Task: estimate the PBE0-D3(BJ)//ωB97X-D3(BJ) result for gaseous GeH2MeCl (name: chloro(methyl)germane) (remark: not checked against measurements).
Answer: vertical ionization energy 10.61 eV and adiabatic ionization energy 10.09 eV

Q: What does r2SCAN-D4//ωB97X-D3(BJ) give for gaseous ReO(NMe2) (name: (dimethylamido)oxorhenium) (remark: not checked against measurements)?
A: The vertical ionization energy is 7.18 eV, the adiabatic ionization energy is 7.14 eV, the vertical electron affinity is 0.93 eV, the adiabatic electron affinity is 1.14 eV and the anion vertical detachment energy is 1.40 eV.

Task: estimate the r2SCAN-D4//ωB97X-D3(BJ) result for gaseous CF3CHFCF3 (name: 1,1,1,2,3,3,3-heptafluoropropane) (remark: this method's mean absolute error is over its lab check's limit).
Answer: vertical ionization energy 12.66 eV

Q: What does ωB97M-V//ωB97X-D3(BJ) give for gaseous PHBr (name: bromohydridophosphorus) (remark: not checked against measurements)?
A: The vertical ionization energy is 8.96 eV, the adiabatic ionization energy is 8.84 eV, the vertical electron affinity is 1.44 eV, the adiabatic electron affinity is 1.59 eV and the anion vertical detachment energy is 1.68 eV.

Q: What does ωB97M-V//ωB97X-D3(BJ) give for gaseous MoO2EtCl (name: chloro(ethyl)dioxomolybdenum) (remark: not checked against measurements)?
A: The vertical ionization energy is 10.69 eV, the adiabatic ionization energy is 9.93 eV, the vertical electron affinity is 1.60 eV, the adiabatic electron affinity is 2.27 eV and the anion vertical detachment energy is 2.74 eV.

Task: estimate the B2GP-PLYP-D3(BJ)//ωB97X-D3(BJ) result for gaseous PO2Br (name: bromodioxophosphorus) (remark: not checked against measurements).
Answer: vertical ionization energy 11.90 eV, adiabatic ionization energy 11.89 eV, vertical electron affinity 0.78 eV, adiabatic electron affinity 2.26 eV and anion vertical detachment energy 3.45 eV

Task: estimate the CCSD(T)//ωB97X-D3(BJ) result for gaseous Si(iBu)F2 (name: difluoro(isobutyl)silicon) (remark: not checked against measurements).
Answer: vertical ionization energy 8.48 eV, adiabatic ionization energy 7.05 eV, vertical electron affinity 0.97 eV and anion vertical detachment energy 2.30 eV

Q: What does ωB97M-V//ωB97X-D3(BJ) give for gaseous Si(SiMe3)Cl3 (name: trichloro(trimethylsilyl)silane)?
A: The vertical ionization energy is 9.74 eV and the adiabatic ionization energy is 8.88 eV.

Task: estimate the CCSD(T)//ωB97X-D3(BJ) result for gaseous CrOF (name: fluorooxochromium) (remark: not checked against measurements).
Answer: vertical ionization energy 9.58 eV, vertical electron affinity 1.17 eV and adiabatic electron affinity 1.44 eV

Q: What does r2SCAN-D4//ωB97X-D3(BJ) give for gaseous HCHO (name: formaldehyde) (remark: this method's mean absolute error is over its lab check's limit)?
A: The vertical ionization energy is 10.67 eV.

Task: estimate the PBE0-D3(BJ)//ωB97X-D3(BJ) result for gaseous AlMe2(AsH3) (name: (arsine)dimethylaluminium) (remark: not checked against measurements).
Answer: vertical ionization energy 6.16 eV, adiabatic ionization energy 5.34 eV, vertical electron affinity 0.29 eV, adiabatic electron affinity 0.68 eV and anion vertical detachment energy 0.94 eV

Q: What does B2GP-PLYP-D3(BJ)//ωB97X-D3(BJ) give for gaseous Hf(NEt2)3 (name: tris(diethylamido)hafnium) (remark: not checked against measurements)?
A: The vertical ionization energy is 5.08 eV and the adiabatic ionization energy (the cation is rearranged) is 4.54 eV.

Task: estimate the r2SCAN-D4//ωB97X-D3(BJ) result for gaseous GeH3Cl (name: chlorogermane) (remark: this method's mean absolute error is over its lab check's limit).
Answer: vertical ionization energy 11.01 eV

Q: What does B2GP-PLYP-D3(BJ)//ωB97X-D3(BJ) give for gaseous Pt(allyl)2 (name: bis(allyl)platinum) (remark: not checked against measurements)?
A: The vertical ionization energy is 7.89 eV and the adiabatic ionization energy is 7.47 eV.

Task: estimate the PBE0-D3(BJ)//ωB97X-D3(BJ) result for gaseous CrCl4 (name: chromium tetrachloride) (remark: not checked against measurements).
Answer: vertical ionization energy 10.47 eV, adiabatic ionization energy 10.33 eV, vertical electron affinity 3.29 eV, adiabatic electron affinity 4.02 eV and anion vertical detachment energy 4.64 eV

Q: What does ωB97M-V//ωB97X-D3(BJ) give for gaseous SiMe2(OEt)2 (name: diethoxydimethylsilane) (remark: not checked against measurements)?
A: The vertical ionization energy is 9.90 eV and the adiabatic ionization energy is 9.15 eV.

Task: estimate the ωB97M-V//ωB97X-D3(BJ) result for gaseous CF (name: carbon monofluoride) (remark: not checked against measurements).
Answer: vertical ionization energy 9.54 eV, vertical electron affinity 0.14 eV and anion vertical detachment energy 0.85 eV

Task: estimate the PBE0-D3(BJ)//ωB97X-D3(BJ) result for gaseous CoBr(CO) (name: bromo(carbonyl)cobalt) (remark: not checked against measurements).
Answer: vertical ionization energy 8.98 eV, adiabatic ionization energy 8.74 eV, vertical electron affinity 1.41 eV, adiabatic electron affinity 1.69 eV and anion vertical detachment energy 1.89 eV

Q: What does B2GP-PLYP-D3(BJ)//ωB97X-D3(BJ) give for gaseous ZnEt(OEt) (name: ethoxo(ethyl)zinc) (remark: not checked against measurements)?
A: The vertical ionization energy is 9.31 eV and the adiabatic ionization energy is 8.90 eV.

Q: What does ωB97M-V//ωB97X-D3(BJ) give for gaseous AlF(OH)2 (name: fluorodihydroxoaluminium) (remark: not checked against measurements)?
A: The vertical ionization energy is 12.24 eV, the adiabatic ionization energy is 11.41 eV, the adiabatic electron affinity is 0.19 eV and the anion vertical detachment energy is 1.19 eV.

Q: What does CCSD(T)//ωB97X-D3(BJ) give for gaseous WH6 (name: tungsten hexahydride) (remark: not checked against measurements)?
A: The vertical ionization energy is 10.92 eV, the adiabatic ionization energy (the cation is rearranged) is 8.73 eV, the vertical electron affinity is 0.92 eV, the adiabatic electron affinity is 1.48 eV and the anion vertical detachment energy is 2.56 eV.

Q: What does ωB97M-V//ωB97X-D3(BJ) give for gaseous RuF(CO)2 (name: dicarbonylfluororuthenium) (remark: not checked against measurements)?
A: The vertical ionization energy is 9.77 eV, the vertical electron affinity is 2.19 eV and the anion vertical detachment energy is 2.61 eV.

Task: estimate the B2GP-PLYP-D3(BJ)//ωB97X-D3(BJ) result for gaseous TiEt (name: ethyltitanium) (remark: not checked against measurements).
Answer: vertical ionization energy 6.22 eV, adiabatic ionization energy (the cation is rearranged) 5.94 eV, vertical electron affinity 0.64 eV, adiabatic electron affinity 0.69 eV and anion vertical detachment energy 0.70 eV

Task: estimate the ωB97M-V//ωB97X-D3(BJ) result for gaseous Sn(iPr)(NMe2)3 (name: tris(dimethylamido)(isopropyl)tin) (remark: not checked against measurements).
Answer: vertical ionization energy 7.47 eV, adiabatic ionization energy 6.94 eV, adiabatic electron affinity 0.03 eV and anion vertical detachment energy 1.29 eV